## CaMoO4, (001) film, about 8 Å thick, with Se for the outermost O
HSE06@PBE results
electron affinity χ: 4.11 eV

## rhombohedral antimony tritelluride (R-3m, rhombohedral), 2D slab, 2 layers
PBE+D3(BJ) results
electron affinity χ: 4.24 eV

## ordered Ga0.5Al0.5N(11-20) (P3m1, trigonal), 6.3 Å film
r²SCAN+D3(BJ) results
electron affinity χ: 3.44 eV

## sodium bismuth tetrafluoride (NaBiF4) (R-3m, rhombohedral), (11-20) surface plane, 4.1 Å film
PBEsol results
electron affinity χ: 2.53 eV

## 4H-zinc(II) sulfide(11-20), 3.8 Å film
HSE06@PBE results
electron affinity χ: 2.84 eV
expt.: ZnS (cubic, F-43m): electron affinity 3.9 eV (298 K)

## zinc tin antimonide (ZnSnSb2) (I-42d, tetragonal), (110) surface plane, 4.5 Å film
HSE03 results
electron affinity χ: 4.20 eV

## Al2O3 (Pnnm), (010) surface, 19.4 Å film
HSE06@PBE results
electron affinity χ: 3.86 eV
expt.: Al2O3 (phase not stated): electron affinity 1 eV

## γ-Y2Si2O7 (P21/c), (010) surface, 5.4 Å film
HSE06@PBE results
electron affinity χ: 2.02 eV

## aluminium nitride (AlN) (F-43m, cubic), (110) surface plane, 12.4 Å film
r2SCAN results
electron affinity χ: 2.57 eV
expt.: AlN (phase not stated): electron affinity 1.9 eV (clean surface, approximate)

## ordered Rb0.4K0.6Cl(010) (C2/m, monoclinic), 10.7 Å film
PBE results
electron affinity χ: 1.16 eV

## AlIn4P2As3(11-20) (R3m, rhombohedral), 4.2 Å film
PBE+D3(BJ) results
electron affinity χ: 3.37 eV

## AlGaNP(11-20) (P3m1, trigonal), 5.3 Å film
rSCAN results
electron affinity χ: 4.44 eV

## tungsten(IV) sulfide (WS2), 2D slab
HSEsol results
electron affinity χ: 3.65 eV

## Mg2AsI(11-20) (R3m, rhombohedral), 6.7 Å film
PBE+D3 results
electron affinity χ: 3.58 eV

## antifluorite Mg2Sn (Fm-3m), (111) surface, 15.6 Å film
optB88-vdW results
electron affinity χ: 2.89 eV

## thortveitite-type cadmium diarsenate(110), 10.9 Å film
PBE+D3 results
electron affinity χ: 5.33 eV